Relaxed structures from a DFT study of Mg on Al's site next to interstitial H in AlN (P63mc)

They can include metastable forms and reference structures, such as a clean host or a free molecule. Learned potentials proposed many of the starting structures, and made any amorphous part.

A periodic cell (Al79HMgN80, charge -2), relaxed in HSE06:
161
Lattice="-12.4285 0 0 6.2142 -5.3817 9.9579 -1.5536 13.4542 0" pbc="T T T"
Al -12.417 1.764 0.003
Al -9.334 1.768 0.005
Al -3.107 1.799 0.002
Al -10.872 4.471 0.002
Al -1.552 4.475 -0.001
Al -9.339 7.2 0
Al -3.094 7.2 0.002
Al -11.007 9.942 0.044
Al -7.791 9.871 0
Al -4.638 9.872 0
Al -6.214 12.554 0.005
Al -3.136 12.575 0.001
Al -1.435 9.92 0.054
Al -12.416 12.427 0.057
H -12.433 10.764 0.634
N -7.744 -0.901 1.9
N -4.679 -0.899 1.904
N -10.75 -0.789 1.92
N -1.662 -0.831 1.86
N -9.301 1.827 1.904
N -6.213 1.794 1.894
N -3.119 1.817 1.9
N -0.003 1.803 1.908
N -10.872 4.479 1.902
N -7.761 4.492 1.889
N -4.669 4.482 1.889
N -1.553 4.483 1.899
N -3.126 7.14 1.901
N 0.016 7.148 1.896
N -9.318 7.169 1.903
N -6.216 7.178 1.897
N -1.582 9.702 1.916
N -7.762 9.863 1.903
N -4.667 9.865 1.902
N -10.842 9.846 1.966
Al -10.855 0.922 2.499
Al -7.771 0.891 2.477
Al -4.658 0.894 2.479
Al -1.566 0.896 2.484
Al -9.311 3.598 2.484
Al -6.217 3.584 2.475
Al -3.111 3.596 2.482
Al -0.002 3.587 2.49
Al -10.871 6.272 2.487
Al -7.766 6.281 2.478
Al -4.67 6.269 2.48
Al -1.552 6.281 2.479
Al -3.118 8.942 2.492
Al -9.31 8.964 2.498
Al -6.211 8.975 2.484
Al -0.007 8.957 2.497
Al -10.872 11.671 2.5
Al -7.768 11.656 2.492
Al -4.66 11.672 2.484
Mg -1.538 11.651 2.479
N -9.312 -1.79 4.413
N -6.212 -1.797 4.396
N -3.11 -1.795 4.397
N -7.77 0.895 4.383
N -4.657 0.895 4.382
N -1.558 0.905 4.399
N 1.557 0.92 4.413
N -9.318 3.594 4.384
N -6.216 3.584 4.374
N -3.108 3.591 4.382
N -0.002 3.593 4.394
N -7.767 6.279 4.375
N -4.665 6.275 4.378
N -1.552 6.274 4.382
N 1.554 6.273 4.387
N -9.309 8.965 4.401
N -6.214 8.97 4.384
N -3.121 8.962 4.402
N 0.002 8.958 4.409
N -0.001 -1.79 4.54
Al -7.766 -0.898 4.983
Al -4.657 -0.9 4.978
Al -1.549 -0.898 4.993
Al 1.55 -0.892 4.985
Al -9.317 1.802 4.984
Al -6.215 1.786 4.96
Al -3.108 1.799 4.98
Al -0.003 1.796 4.984
Al -7.766 4.488 4.971
Al -4.663 4.483 4.967
Al -1.558 4.486 4.981
Al 1.556 4.482 4.981
Al -9.322 7.174 4.971
Al -6.216 7.177 4.969
Al -3.106 7.175 4.966
Al 0 7.173 4.979
Al -7.762 9.863 4.985
Al -4.661 9.865 4.983
Al -1.558 9.87 4.984
Al 1.553 9.866 4.97
N -6.213 1.774 6.847
N -4.665 4.484 6.85
N -6.208 -3.593 6.881
N -3.111 -3.594 6.886
N 0 -3.603 6.899
N 3.105 -3.586 6.878
N -7.76 -0.9 6.885
N -4.662 -0.901 6.879
N -1.574 -0.883 6.905
N 1.57 -0.879 6.901
N -3.115 1.805 6.883
N -0.004 1.8 6.888
N 3.118 1.804 6.884
N -7.764 4.489 6.856
N -1.561 4.483 6.883
N 1.557 4.481 6.878
N -9.334 7.18 6.855
N -6.216 7.172 6.856
N -3.094 7.177 6.852
N 0 7.169 6.876
Al 0.001 -1.79 7.433
Al -6.214 3.571 7.441
Al -4.65 6.284 7.442
Al -6.211 -1.802 7.474
Al -3.112 -1.801 7.476
Al 3.109 -1.793 7.468
Al -7.763 0.896 7.47
Al -4.663 0.894 7.467
Al -1.563 0.908 7.477
Al 1.56 0.91 7.472
Al -3.129 3.602 7.495
Al -0.001 3.594 7.476
Al 3.125 3.601 7.492
Al -7.78 6.287 7.462
Al -1.556 6.28 7.469
Al 1.554 6.277 7.467
Al -6.214 8.948 7.493
Al -3.108 8.962 7.47
Al 0.001 8.965 7.468
Al 3.106 8.969 7.463
N -6.208 3.495 9.288
N -7.846 6.324 9.315
N -4.582 6.318 9.289
N -4.661 -4.519 9.377
N -1.546 -4.476 9.371
N 1.556 -4.484 9.372
N 4.65 -4.462 9.354
N -6.211 -1.806 9.373
N -3.109 -1.806 9.373
N 0 -1.785 9.355
N 3.104 -1.791 9.369
N -4.654 0.875 9.365
N -1.562 0.911 9.375
N 1.555 0.913 9.371
N 4.657 0.88 9.369
N -3.147 3.612 9.389
N -0.004 3.598 9.373
N 3.133 3.606 9.375
N -1.543 6.282 9.364
N 1.533 6.279 9.354
Al 0.001 -3.579 9.946
Al -1.557 -0.895 9.943
Al 1.552 -0.887 9.943
Al -6.212 1.775 9.95
Al -0.002 1.806 9.955
Al -3.096 7.18 9.952

A periodic cell (Al79HMgN80, charge +1, net moment 1 μB), relaxed in HSE06:
161
Lattice="-12.4285 0 0 6.2142 -5.3817 9.9579 -1.5536 13.4542 0" pbc="T T T"
Al -3.124 1.82 0
Al -7.761 4.487 0.005
Al -4.667 4.487 0.002
Al -1.563 4.499 0
Al -9.309 7.16 0.004
Al -6.215 7.174 0.004
Al -1.526 9.735 0.048
Al -4.676 9.859 0.009
Al -3.205 12.65 0.05
N -7.759 -0.897 1.898
N -4.657 -0.893 1.896
N -1.56 -0.885 1.911
N -9.317 1.8 1.899
N -6.213 1.792 1.898
N -3.108 1.798 1.899
N -0.011 1.809 1.903
N -10.876 4.484 1.899
N -7.762 4.488 1.909
N -4.66 4.486 1.902
N -1.559 4.491 1.9
N -9.314 7.167 1.909
N -6.211 7.177 1.907
N -3.109 7.176 1.898
N 0.001 7.174 1.899
N -10.868 9.851 1.901
N -7.762 9.867 1.9
N -4.657 9.87 1.905
N -1.549 9.854 1.911
N -10.883 -0.901 2.08
Al -7.765 0.899 2.486
Al -4.662 0.901 2.49
Al -1.558 0.92 2.508
Al -10.878 0.969 2.496
Al -9.318 3.596 2.484
Al -6.21 3.584 2.486
Al -3.109 3.593 2.492
Al -0.006 3.605 2.492
Al -10.874 6.275 2.487
Al -7.759 6.278 2.499
Al -4.661 6.276 2.493
Al -1.555 6.28 2.49
Al -9.309 8.96 2.486
Al -6.214 8.969 2.494
Al -3.119 8.955 2.501
Al 0.016 8.956 2.506
Al -10.815 11.624 2.494
Al -1.619 11.623 2.521
Al -7.759 11.661 2.487
Al -4.677 11.66 2.501
N -9.323 -1.793 4.388
N -6.212 -1.79 4.385
N -3.105 -1.79 4.392
N -0.003 -1.795 4.398
N -7.767 0.898 4.385
N -4.658 0.896 4.389
N -1.554 0.901 4.396
N 1.549 0.898 4.39
N -9.325 3.586 4.385
N -6.209 3.583 4.385
N -3.104 3.588 4.389
N -0.001 3.592 4.391
N -7.761 6.282 4.414
N -4.658 6.28 4.395
N -1.554 6.28 4.388
N 1.55 6.279 4.387
N -9.321 8.976 4.384
N -6.211 8.974 4.395
N -3.106 8.971 4.392
N 0 8.97 4.395
Al -7.76 -0.891 4.978
Al -4.661 -0.894 4.983
Al -1.563 -0.886 4.992
Al 1.555 -0.894 4.983
Al -9.314 1.794 4.974
Al -6.21 1.79 4.976
Al -3.11 1.797 4.983
Al -0.007 1.803 4.986
Al -7.764 4.469 4.956
Al -4.657 4.481 4.975
Al -1.555 4.487 4.981
Al 1.553 4.486 4.976
Al -9.332 7.184 4.957
Al -6.197 7.185 4.982
Al -3.103 7.174 4.982
Al -0.004 7.173 4.978
Al -7.768 9.872 4.975
Al -4.658 9.871 4.985
Al -1.553 9.855 4.992
Al 1.554 9.862 4.983
N -6.222 -3.58 6.871
N -3.1 -3.58 6.878
N -0.001 -3.586 6.884
N 3.104 -3.583 6.878
N -7.772 -0.895 6.873
N -4.659 -0.898 6.88
N -1.55 -0.895 6.882
N 1.551 -0.897 6.875
N -6.213 1.788 6.877
N -3.104 1.789 6.879
N 0.002 1.796 6.88
N 3.104 1.785 6.873
N -7.766 4.469 6.859
N -4.657 4.473 6.872
N -1.551 4.485 6.881
N 1.558 4.488 6.881
N -9.332 7.186 6.86
N -6.198 7.186 6.911
N -3.1 7.178 6.876
N -0.004 7.181 6.876
Al -7.765 6.28 7.311
Al 3.104 3.571 7.449
Al -6.217 -1.785 7.468
Al -3.104 -1.788 7.476
Al -0.001 -1.793 7.475
Al 3.105 -1.788 7.467
Al -7.767 0.895 7.465
Al -4.656 0.895 7.468
Al -1.551 0.898 7.473
Al 1.55 0.894 7.469
Al -6.206 3.579 7.457
Al -3.1 3.58 7.47
Al 0 3.589 7.469
Al -4.631 6.26 7.473
Al -1.553 6.278 7.47
Al 1.538 6.286 7.45
Al -6.215 9.007 7.474
Al -3.109 8.969 7.473
Al -0.002 8.973 7.469
Al 3.105 8.981 7.458
H 3.583 5.66 8.981
N 4.437 6.15 9.277
N -1.559 -4.489 9.372
N 1.554 -4.482 9.369
N 4.652 -4.456 9.367
N -4.684 -4.374 9.356
N -6.229 -1.761 9.366
N -3.097 -1.779 9.373
N 0.001 -1.796 9.372
N 3.101 -1.78 9.366
N -4.652 0.894 9.369
N -1.543 0.893 9.372
N 1.548 0.895 9.367
N 4.657 0.908 9.366
N -6.195 3.57 9.366
N -3.086 3.56 9.37
N 0.004 3.585 9.37
N 3.104 3.581 9.365
N -4.579 6.205 9.355
N -1.541 6.275 9.368
N 1.549 6.283 9.366
Mg -6.261 7.15 9.802
Al -3.111 -3.575 9.952
Al -0.006 -3.59 9.957
Al -6.222 -3.542 9.957
Al -4.658 -0.897 9.955
Al -6.202 1.771 9.956
Al 3.095 1.779 9.956
Al -4.627 4.456 9.955
Al -1.55 4.481 9.955
Al -3.101 7.165 9.951
Al -0.014 7.18 9.955

A periodic cell (Al79HMgN80), relaxed in HSE06:
161
Lattice="-12.4285 0 0 6.2142 -5.3817 9.9579 -1.5536 13.4542 0" pbc="T T T"
Al -12.421 1.827 0
Al -3.118 1.815 0
Al -7.764 4.484 0.003
Al -1.56 4.496 0
Al -12.416 7.159 0
Al -9.312 7.163 0.004
Al -6.214 7.175 0
Al -4.672 9.862 0.01
Al -6.225 12.56 0.002
Al -1.521 9.754 0.058
Al -3.186 12.643 0.061
N -7.773 -0.903 1.9
N -4.66 -0.898 1.9
N -1.558 -0.89 1.921
N -9.328 1.79 1.901
N -6.217 1.789 1.898
N -3.109 1.795 1.901
N -0.007 1.801 1.906
N -10.877 4.484 1.9
N -7.767 4.484 1.907
N -4.661 4.484 1.898
N -1.557 4.488 1.901
N -9.318 7.17 1.908
N -6.212 7.176 1.902
N -3.108 7.177 1.897
N 0.001 7.175 1.901
N -10.873 9.859 1.902
N -7.765 9.866 1.898
N -4.658 9.869 1.904
N -1.55 9.859 1.919
N -10.898 -0.91 2.006
Al -10.883 0.884 2.495
Al -7.776 0.891 2.482
Al -4.664 0.897 2.489
Al -1.552 0.913 2.508
Al -9.325 3.58 2.483
Al -6.213 3.581 2.482
Al -3.107 3.59 2.489
Al -0.002 3.591 2.491
Al -10.874 6.274 2.487
Al -7.764 6.277 2.493
Al -4.66 6.276 2.487
Al -1.554 6.279 2.488
Al -9.32 8.971 2.485
Al -6.216 8.971 2.489
Al -3.112 8.965 2.501
Al 0.014 8.965 2.506
Al -10.89 11.661 2.495
Al -7.774 11.662 2.486
Al -4.669 11.661 2.504
Al -1.553 11.661 2.529
N -9.315 -1.8 4.404
N -6.213 -1.79 4.386
N -3.11 -1.791 4.394
N -0.019 -1.804 4.42
N -7.769 0.896 4.387
N -4.66 0.896 4.39
N -1.554 0.899 4.401
N 1.549 0.907 4.405
N -9.324 3.587 4.387
N -6.21 3.581 4.38
N -3.104 3.587 4.387
N -0.001 3.592 4.394
N -7.762 6.281 4.403
N -4.657 6.277 4.385
N -1.553 6.279 4.386
N 1.55 6.278 4.388
N -9.322 8.973 4.383
N -6.212 8.974 4.387
N -3.108 8.967 4.39
N 0 8.969 4.399
Al -7.768 -0.898 4.978
Al -4.664 -0.897 4.982
Al -1.56 -0.895 4.994
Al 1.551 -0.898 4.963
Al -9.323 1.79 4.974
Al -6.215 1.789 4.975
Al -3.109 1.795 4.983
Al 0 1.798 4.986
Al -7.765 4.47 4.955
Al -4.659 4.48 4.971
Al -1.555 4.486 4.98
Al 1.554 4.484 4.976
Al -9.329 7.184 4.957
Al -6.198 7.185 4.972
Al -3.104 7.175 4.977
Al -0.003 7.175 4.978
Al -7.77 9.871 4.971
Al -4.658 9.87 4.981
Al -1.558 9.861 4.994
Al 1.555 9.868 4.984
N -6.223 -3.581 6.863
N -3.098 -3.58 6.87
N -0.001 -3.592 6.89
N 3.105 -3.589 6.884
N -7.769 -0.894 6.879
N -4.661 -0.899 6.881
N -1.555 -0.893 6.889
N 1.55 -0.898 6.875
N -6.213 1.79 6.877
N -3.106 1.791 6.88
N -0.001 1.798 6.886
N 3.108 1.789 6.878
N -7.763 4.474 6.857
N -4.658 4.472 6.863
N -1.552 4.485 6.881
N 1.559 4.488 6.883
N -9.326 7.183 6.858
N -6.193 7.187 6.884
N -3.097 7.178 6.866
N -0.002 7.177 6.878
Al -7.749 6.288 7.326
Al -6.217 -1.791 7.47
Al -3.106 -1.793 7.477
Al -0.001 -1.794 7.467
Al 3.104 -1.79 7.461
Al -7.766 0.895 7.466
Al -4.658 0.894 7.469
Al -1.553 0.898 7.474
Al 1.551 0.893 7.461
Al -6.205 3.583 7.458
Al -3.105 3.583 7.47
Al 0 3.59 7.47
Al 3.109 3.574 7.452
Al -4.633 6.264 7.473
Al -1.555 6.28 7.471
Al 1.544 6.287 7.454
Al -6.213 9.001 7.474
Al -3.111 8.966 7.473
Al -0.002 8.971 7.471
Al 3.109 8.978 7.461
H 3.589 5.664 8.963
N -4.681 -4.371 9.328
N -4.573 6.205 9.326
N 4.441 6.151 9.271
N -1.561 -4.49 9.37
N 1.554 -4.483 9.372
N 4.656 -4.459 9.369
N -6.229 -1.765 9.368
N -3.098 -1.78 9.374
N 0 -1.797 9.37
N 3.102 -1.783 9.365
N -4.653 0.893 9.37
N -1.545 0.894 9.374
N 1.55 0.896 9.365
N 4.659 0.907 9.369
N -6.196 3.572 9.365
N -3.088 3.561 9.369
N 0.005 3.588 9.37
N 3.108 3.584 9.368
N -1.539 6.277 9.368
N 1.554 6.285 9.369
Mg -6.223 7.171 9.93
Al -3.123 -3.584 9.952
Al -0.01 -3.593 9.955
Al -4.659 -0.9 9.956
Al 1.548 -0.897 9.955
Al 3.098 1.783 9.955
Al -4.63 4.476 9.955
Al -1.553 4.484 9.955
Al -3.113 7.158 9.951

A periodic cell (Al79HMgN80), relaxed in HSE06:
161
Lattice="-12.4285 0 0 6.2142 -5.3817 9.9579 -1.5536 13.4542 0" pbc="T T T"
Al -9.32 1.79 0.002
Al -3.103 1.797 0
Al -9.322 12.552 0.001
H -0.794 10.544 1.686
N -1.707 -0.801 1.843
N -1.455 9.765 1.795
N -10.801 -0.875 1.862
N -7.759 -0.904 1.898
N -4.694 -0.893 1.896
N -9.309 1.802 1.899
N -6.216 1.803 1.896
N -3.131 1.833 1.896
N -0.001 1.787 1.897
N -10.864 4.469 1.897
N -7.759 4.493 1.895
N -4.658 4.507 1.894
N -1.548 4.485 1.895
N 0.028 7.127 1.886
N -9.312 7.174 1.897
N -6.201 7.189 1.897
N -3.079 7.205 1.893
N -10.875 9.855 1.893
N -7.757 9.866 1.894
N -4.637 9.884 1.889
Al -10.857 0.891 2.476
Al -7.763 0.893 2.48
Al -4.665 0.903 2.479
Al -1.592 0.929 2.479
Al -9.306 3.586 2.484
Al -6.208 3.596 2.481
Al -3.111 3.607 2.483
Al 0.005 3.579 2.483
Al -10.849 6.25 2.485
Al -7.753 6.283 2.482
Al -4.647 6.297 2.479
Al -1.541 6.27 2.484
Al 0.085 8.865 2.518
Al -9.305 8.969 2.482
Al -6.199 8.98 2.482
Al -3.103 8.99 2.488
Al -10.869 11.669 2.491
Al -7.774 11.66 2.489
Al -4.689 11.693 2.483
Mg -1.649 11.866 2.611
N -9.319 -1.796 4.394
N -6.213 -1.795 4.388
N -3.107 -1.787 4.391
N -7.763 0.894 4.382
N -4.657 0.898 4.383
N -1.555 0.899 4.39
N 1.557 0.892 4.385
N -9.312 3.588 4.387
N -6.207 3.593 4.385
N -3.102 3.595 4.383
N 0.004 3.585 4.383
N -7.757 6.283 4.384
N -4.648 6.291 4.378
N -1.544 6.28 4.382
N 1.562 6.276 4.384
N -9.315 8.971 4.382
N -6.2 8.977 4.382
N -3.082 8.986 4.371
N 0.007 8.96 4.39
N -0.006 -1.789 4.574
Al -7.765 -0.899 4.976
Al -4.661 -0.895 4.976
Al -1.566 -0.887 5.028
Al 1.56 -0.896 5.013
Al -9.318 1.788 4.965
Al -6.21 1.792 4.964
Al -3.106 1.799 4.973
Al 0.003 1.788 4.972
Al -7.76 4.488 4.972
Al -4.651 4.493 4.964
Al -1.548 4.483 4.972
Al 1.557 4.479 4.967
Al -9.313 7.176 4.971
Al -6.204 7.182 4.969
Al -3.094 7.184 4.969
Al 0.008 7.165 4.986
Al -7.759 9.869 4.972
Al -4.648 9.878 4.975
Al -1.54 9.873 5.018
Al 1.562 9.87 4.981
N -6.207 -3.588 6.868
N -3.095 -3.588 6.874
N 0.008 -3.609 6.91
N 3.109 -3.588 6.876
N -7.761 -0.9 6.877
N -4.658 -0.9 6.877
N -1.569 -0.884 6.919
N 1.574 -0.888 6.91
N -6.207 1.786 6.864
N -3.104 1.799 6.875
N 0.005 1.793 6.877
N 3.113 1.789 6.867
N -7.761 4.485 6.881
N -4.65 4.488 6.861
N -1.548 4.486 6.872
N 1.554 4.483 6.863
N -9.317 7.177 6.869
N -6.208 7.178 6.869
N -3.102 7.178 6.867
N 0.005 7.173 6.876
Al 0.004 -1.793 7.449
Al -6.194 3.579 7.432
Al 3.101 3.58 7.434
Al -6.209 -1.796 7.464
Al -3.109 -1.796 7.478
Al 3.117 -1.794 7.475
Al -7.762 0.894 7.456
Al -4.653 0.893 7.459
Al -1.552 0.906 7.477
Al 1.56 0.901 7.472
Al -3.101 3.59 7.459
Al 0.003 3.588 7.46
Al -7.763 6.289 7.458
Al -4.654 6.279 7.455
Al -1.551 6.28 7.464
Al 1.557 6.276 7.456
Al -6.207 8.973 7.46
Al -3.104 8.964 7.48
Al 0.01 8.963 7.48
Al 3.113 8.973 7.458
N 4.663 -4.473 9.348
N -6.192 3.569 9.328
N 3.092 3.575 9.336
N 1.545 6.275 9.345
N -4.659 -4.481 9.355
N -1.554 -4.49 9.375
N 1.56 -4.487 9.375
N -6.209 -1.794 9.366
N -3.104 -1.799 9.374
N 0.005 -1.794 9.363
N 3.114 -1.791 9.37
N -4.648 0.889 9.36
N -1.545 0.904 9.375
N 1.559 0.904 9.373
N 4.667 0.897 9.36
N -3.1 3.586 9.362
N 0.004 3.592 9.362
N -7.772 6.271 9.367
N -4.656 6.27 9.35
N -1.555 6.278 9.36
Al 4.658 4.445 9.809
Al -1.547 -0.897 9.948
Al 1.556 -0.896 9.948
Al -6.2 1.78 9.939
Al 3.114 1.79 9.946
Al -4.652 4.481 9.939
Al -1.549 4.488 9.95
Al 1.554 4.493 9.941
Al -6.213 -3.592 9.952
Al 0.002 -3.586 9.952
Al -4.654 -0.905 9.955
Al 4.667 -0.9 9.952
Al -3.1 1.793 9.953
Al 0.006 1.8 9.955
Al -6.204 7.181 9.954
Al -0.002 7.174 9.956
Al 3.086 7.189 9.952

A periodic cell (Al79HMgN80, charge -1, net moment 1 μB), relaxed in HSE06:
161
Lattice="-12.4285 0 0 6.2142 -5.3817 9.9579 -1.5536 13.4542 0" pbc="T T T"
Al -3.105 1.797 0.001
Al -7.759 4.49 0
Al -1.557 4.492 0.001
Al -12.427 7.178 0.001
Al -9.315 7.168 0.003
Al -3.113 7.154 0.011
Al -1.561 9.847 0.017
Al -4.664 9.868 0.013
Al -6.228 12.568 0.014
Al -3.125 12.561 0.019
N -7.766 -0.897 1.908
N -4.664 -0.891 1.915
N -1.556 -0.895 1.918
N -9.319 1.799 1.904
N -6.214 1.793 1.9
N -3.106 1.796 1.904
N -0.001 1.799 1.907
N -10.875 4.486 1.899
N -7.762 4.487 1.901
N -4.659 4.484 1.899
N -1.555 4.488 1.902
N -9.317 7.173 1.903
N -6.21 7.177 1.9
N -3.108 7.167 1.912
N 0.001 7.176 1.902
N -10.873 9.863 1.904
N -7.764 9.868 1.902
N -4.662 9.867 1.913
N -1.552 9.862 1.916
N -10.877 -0.896 2.04
Al -10.874 0.894 2.505
Al -7.773 0.896 2.489
Al -4.661 0.901 2.494
Al -1.548 0.9 2.495
Al -9.32 3.588 2.485
Al -6.211 3.584 2.484
Al -3.105 3.589 2.49
Al -0.001 3.588 2.488
Al -10.874 6.279 2.486
Al -7.762 6.28 2.49
Al -4.662 6.276 2.496
Al -1.55 6.279 2.495
Al -9.321 8.974 2.483
Al -6.215 8.969 2.495
Al -3.106 8.967 2.493
Al 0.005 8.972 2.496
Al -10.881 11.664 2.505
Al -7.772 11.664 2.494
Al -4.662 11.664 2.495
Al -1.546 11.664 2.512
N -9.306 -1.8 4.414
N -6.212 -1.789 4.393
N -3.109 -1.791 4.395
N -0.014 -1.803 4.419
N -7.768 0.902 4.395
N -4.658 0.9 4.395
N -1.552 0.899 4.397
N 1.556 0.919 4.415
N -9.319 3.595 4.382
N -6.206 3.583 4.376
N -3.103 3.589 4.389
N -0.005 3.592 4.387
N -7.761 6.282 4.386
N -4.661 6.278 4.394
N -1.548 6.28 4.393
N 1.555 6.28 4.381
N -9.319 8.976 4.377
N -6.214 8.969 4.394
N -3.106 8.967 4.39
N 0.004 8.968 4.399
Al -7.765 -0.893 4.987
Al -4.66 -0.896 4.983
Al -1.556 -0.897 4.988
Al 1.555 -0.893 4.957
Al -9.319 1.807 4.991
Al -6.213 1.795 4.981
Al -3.105 1.796 4.983
Al 0 1.801 4.987
Al -7.759 4.481 4.962
Al -4.659 4.482 4.978
Al -1.553 4.487 4.983
Al 1.552 4.485 4.971
Al -9.32 7.185 4.962
Al -6.213 7.177 4.999
Al -3.104 7.175 4.98
Al 0.008 7.174 4.989
Al -7.769 9.87 4.978
Al -4.658 9.867 4.98
Al -1.554 9.861 4.989
Al 1.559 9.866 4.987
N -7.736 4.464 6.841
N -9.322 7.213 6.841
N -6.219 -3.574 6.868
N -3.096 -3.583 6.87
N 0.005 -3.593 6.889
N 3.107 -3.583 6.887
N -7.766 -0.886 6.886
N -4.657 -0.897 6.884
N -1.553 -0.895 6.886
N 1.555 -0.891 6.874
N -6.208 1.79 6.882
N -3.104 1.792 6.882
N -0.004 1.796 6.887
N 3.111 1.813 6.891
N -4.653 4.473 6.867
N -1.556 4.486 6.884
N 1.532 4.473 6.859
N -6.213 7.176 6.898
N -3.094 7.179 6.869
N 0.016 7.169 6.887
Al -6.215 -1.789 7.475
Al -3.104 -1.796 7.475
Al 0.005 -1.794 7.462
Al 3.106 -1.787 7.464
Al -7.769 0.908 7.473
Al -4.657 0.896 7.472
Al -1.552 0.896 7.473
Al 1.558 0.903 7.463
Al -6.204 3.588 7.467
Al -3.106 3.587 7.476
Al -0.004 3.589 7.471
Al 3.112 3.626 7.483
Al -7.789 6.266 7.456
Al -4.644 6.269 7.481
Al -1.546 6.282 7.475
Al 1.588 6.266 7.482
Al -6.214 8.988 7.481
Al -3.108 8.966 7.473
Al 0.007 8.963 7.474
Al 3.113 8.979 7.469
H 3.198 5.434 8.353
N -4.662 -4.35 9.331
N -7.884 6.211 9.344
N -4.55 6.211 9.331
N -1.554 -4.484 9.373
N 1.553 -4.478 9.376
N 4.66 -4.48 9.373
N -6.227 -1.769 9.372
N -3.093 -1.769 9.373
N 0.002 -1.795 9.368
N 3.106 -1.79 9.369
N -4.659 0.899 9.372
N -1.545 0.898 9.372
N 1.55 0.888 9.368
N 4.66 0.9 9.374
N 3.094 3.548 9.402
N -6.212 3.585 9.37
N -3.092 3.565 9.374
N 0.003 3.588 9.372
N -1.537 6.281 9.374
N 1.519 6.292 9.401
Mg -6.202 7.185 9.95
Al -6.205 -3.57 9.956
Al -3.115 -3.573 9.954
Al -0.005 -3.589 9.956
Al -4.66 -0.897 9.955
Al 1.552 -0.901 9.956
Al 0.005 1.796 9.957
Al -4.644 4.484 9.954
Al -1.552 4.488 9.957
Al -3.105 7.162 9.955

A periodic cell (Al79HMgN80, charge -1, net moment 1 μB), relaxed in HSE06:
161
Lattice="-12.4285 0 0 6.2142 -5.3817 9.9579 -1.5536 13.4542 0" pbc="T T T"
Al -9.325 1.79 0.002
Al -3.105 1.796 0.002
Al -10.873 4.481 -0.001
Al -3.106 7.181 0.001
Al -10.9 9.88 0.004
Al -1.538 9.86 0.006
Al -12.416 12.548 0.007
Al -9.318 12.556 0
Al -6.213 12.554 0.002
Al -3.128 12.571 0.006
H -12.501 10.804 0.922
N -7.743 -0.9 1.899
N -4.679 -0.899 1.9
N -10.752 -0.815 1.876
N -1.663 -0.831 1.858
N -9.305 1.819 1.9
N -6.214 1.795 1.894
N -3.119 1.817 1.9
N 0 1.798 1.9
N -10.87 4.48 1.9
N -7.762 4.491 1.892
N -4.668 4.484 1.893
N -1.553 4.484 1.898
N -3.121 7.149 1.899
N 0.017 7.147 1.897
N -9.318 7.171 1.899
N -6.215 7.178 1.898
N -1.56 9.717 1.874
N -10.857 9.855 1.922
N -7.764 9.862 1.9
N -4.662 9.865 1.898
Al -10.859 0.915 2.49
Al -7.767 0.895 2.48
Al -4.659 0.896 2.48
Al -1.569 0.898 2.482
Al -9.312 3.596 2.485
Al -6.215 3.585 2.48
Al -3.112 3.596 2.484
Al 0 3.586 2.486
Al -10.868 6.269 2.488
Al -7.764 6.28 2.482
Al -4.668 6.271 2.484
Al -1.552 6.278 2.482
Al -3.113 8.948 2.488
Al -0.003 8.943 2.494
Al -9.31 8.963 2.493
Al -6.209 8.973 2.486
Al -10.857 11.676 2.495
Al -7.764 11.657 2.491
Al -4.664 11.674 2.482
Mg -1.557 11.662 2.487
N -9.314 -1.792 4.399
N -6.213 -1.795 4.392
N -3.109 -1.793 4.392
N -7.767 0.896 4.384
N -4.66 0.897 4.384
N -1.556 0.902 4.393
N 1.557 0.906 4.396
N -9.318 3.591 4.386
N -6.215 3.586 4.382
N -3.108 3.591 4.385
N 0 3.589 4.388
N -7.767 6.279 4.382
N -4.664 6.277 4.385
N -1.552 6.277 4.385
N 1.556 6.275 4.388
N -9.317 8.967 4.392
N -6.213 8.97 4.387
N -3.111 8.964 4.393
N 0.003 8.961 4.397
N 0.001 -1.794 4.532
Al -7.766 -0.897 4.98
Al -4.657 -0.898 4.976
Al -1.548 -0.899 4.991
Al 1.55 -0.898 4.991
Al -9.319 1.795 4.976
Al -6.214 1.79 4.968
Al -3.106 1.795 4.974
Al -0.001 1.791 4.976
Al -7.766 4.487 4.974
Al -4.661 4.484 4.97
Al -1.554 4.484 4.975
Al 1.555 4.482 4.975
Al -9.321 7.174 4.975
Al -6.214 7.177 4.973
Al -3.106 7.175 4.972
Al 0.001 7.173 4.978
Al -7.765 9.866 4.978
Al -4.656 9.869 4.976
Al -1.554 9.87 4.991
Al 1.552 9.867 4.974
N -6.212 -3.587 6.874
N -3.106 -3.589 6.878
N 0.001 -3.607 6.9
N 3.106 -3.587 6.877
N -7.763 -0.897 6.881
N -4.662 -0.897 6.878
N -1.569 -0.886 6.9
N 1.57 -0.886 6.9
N -6.214 1.787 6.866
N -3.11 1.799 6.878
N 0 1.795 6.88
N 3.113 1.797 6.876
N -7.766 4.487 6.87
N -4.661 4.483 6.864
N -1.555 4.483 6.877
N 1.554 4.482 6.871
N -9.324 7.177 6.869
N -6.215 7.175 6.87
N -3.104 7.173 6.868
N 0.001 7.17 6.875
Al 0.001 -1.794 7.437
Al -6.212 -1.795 7.468
Al -3.11 -1.795 7.471
Al 3.111 -1.793 7.47
Al -7.766 0.897 7.467
Al -4.661 0.896 7.464
Al -1.557 0.902 7.471
Al 1.558 0.902 7.47
Al -6.212 3.583 7.452
Al -3.112 3.592 7.47
Al 0 3.589 7.467
Al 3.11 3.59 7.465
Al -7.772 6.282 7.468
Al -4.658 6.278 7.453
Al -1.554 6.279 7.466
Al 1.553 6.276 7.463
Al -6.213 8.968 7.466
Al -3.108 8.964 7.471
Al 0.003 8.964 7.471
Al 3.107 8.971 7.462
N -6.206 3.559 9.333
N -4.635 6.285 9.334
N -4.661 -4.482 9.356
N -1.555 -4.486 9.371
N 1.557 -4.487 9.372
N 4.658 -4.47 9.352
N -6.213 -1.794 9.368
N -3.108 -1.796 9.37
N 0 -1.792 9.356
N 3.108 -1.792 9.37
N -4.657 0.891 9.364
N -1.555 0.904 9.371
N 1.552 0.903 9.369
N 4.66 0.895 9.367
N -3.116 3.594 9.371
N -0.002 3.591 9.366
N 3.105 3.587 9.355
N -7.794 6.294 9.353
N -1.551 6.278 9.363
N 1.542 6.274 9.352
Al 0.001 -3.586 9.948
Al -1.552 -0.897 9.945
Al 1.551 -0.895 9.946
Al -6.213 -3.595 9.956
Al 4.661 -0.899 9.957
Al -6.212 1.788 9.955
Al -3.111 1.799 9.956
Al 0 1.799 9.956
Al -1.558 4.487 9.956
Al 1.559 4.488 9.955
